DFT results

1. ordered HfSe0.75S1.25, 2D sheet: HSEsol (remark: doubtful: it includes the strain energy of another functional's geometry) E_mix (reference: HfSe2 and HfS2 sheets of the same type) 1.542 meV/atom